Calculated properties

cubic BiLi3, under uniaxial strain of -0.75% in the [111] direction
functional: PBE+D3(BJ)
remark: without LO-TO splitting
top zone-centre optical mode: 371 cm⁻¹

Co2Fe2N (space group P4/mmm), at a pressure of 10 GPa
functional: vdW-DF-C09
total magnetic moment per atom: 1.48 μ_B/atom

Mg2FeNb2O8 (space group C2/c)
functional: PBE+U
largest local magnetic moment (spin contribution): 3.750 μ_B

InB3N4 (space group Imm2), at a pressure of 3 GPa
functional: r2SCAN+rVV10
electronic density of states near the Fermi level (within about 0.2 eV): 0.035 states/eV per atom

Li4PCl (space group R-3m)
functional: vdW-DF-cx
V/N: 18.6 Å^3/atom

SnGeSi4N8 (space group Pm)
functional: PET-OMat-S (machine-learned potential)
ΔH_f: -0.68 eV/atom

KScSn2O6 (space group Pmm2), -0.75% biaxial strain in the (010) plane
functional: PBE
a: 3.424 angstrom
lattice constant b: 7.853 angstrom
length of lattice vector c: 5.173 angstrom
mass density: 4.984 g/cm3
⟨d_NN⟩: 2.093 angstrom
shortest Sn–neighbor distance in the first coordination shell: 1.985 angstrom

SnSi4C5 (space group P3m1)
functional: rev-vdW-DF2
computed smallest direct gap: 2.507 eV